First-principles data

SiHCl3 adsorbed on a free monolayer of MoS2, with one top S in 16 missing, coverage 0.72 per nm², intact; RPBE-D3//r2SCAN+rVV10 (remark: not checked against measurements); energy of adsorption, negative when adsorption is favorable -0.46 eV